Crystal; Case; Functional; Remark; Reverse barrier [eV]
pristine monoclinic ZrO2(-111); ligand transfer O* + BBr3 → O-BBr2* + Br*, which hands Br to a top Zr atom (originally bonded to 6 O), 1.33 nm^2 surface supercell; r2SCAN+rVV10; "not checked against measurements; a higher saddle may lie on the way; the ligand ends on another atom; the saddle covers only a later part of the step; the saddle covers only part of the step"; 0.25